TaW4 (P-1) was studied in HSE12s+SOC, where its calculated band gap equals 0.00 eV. SrPd2Sb (No. 166) was studied in DFT (r2SCAN), where its calculated band gap equals 0.00 eV.